Computed values

MoCoSi (F-43m, cubic), (110)-oriented surface, t_film = 5.8 Å by RPBE -> near-Fermi-level density of states (DOS, window half-width ≈ 0.2 eV) 0.591 states/eV per atom, maximum atom-resolved spin moment 0.005 Bohr magnetons
YLuSe2F2 (R-3m), (11-20) surface, 8.1 Å film by PBE -> mean nearest-neighbour (NN) spacing 2.448 Å, slab thickness between the outermost nuclei 6.503 Å, shortest nearest-neighbor distance 2.187 Å
MoAl5 (R-3c, rhombohedral), point defect Nb_Mo, 1 out of 8 by r²SCAN -> near-Fermi-level density of states (DOS, window half-width ≈ 0.4 eV) 0.214 states/eV per atom
Ca2Mg3Si (R-3m, rhombohedral) by revPBE -> near-Fermi-level density of states (DOS, window half-width ≈ 0.4 eV) 0.619 states/eV per atom